Calculations on elpasolite Cs2NaScF6 (space group Fm-3m) with PBEsol (remark: without LO-TO splitting) yield a highest-frequency Γ mode without LO–TO splitting of 481 1/cm.

With PBEsol, we obtain for B2 ruthenium aluminide (space group Pm-3m) (at a pressure of 6 GPa) (remark: without LO-TO splitting) a highest-frequency Γ mode without LO–TO splitting of 339 1/cm.